First-principles data

* substitutional defect Ru_Se in an unsupported 2H-WSe2 sheet one monolayer thick: dielectric-dependent range-separated hybrid r2SCAN favoured charge state q for E_F in the middle of the gap 0.00 e, maximum stable charge state 1 e, most negative stable charge state -1 e
* substitutional defect Y_S in an unsupported 2H-MoS2 sheet one monolayer thick: HSE06 favoured charge state q for E_F in the middle of the gap 0.00 e, maximum stable charge state 1 e, most negative stable charge state -1 e
* O_ad on free-standing ML 2H-WS2: dielectric-dependent range-separated hybrid r2SCAN favoured charge state q for E_F in the middle of the gap 0.00 e, single stable charge state 0.00 e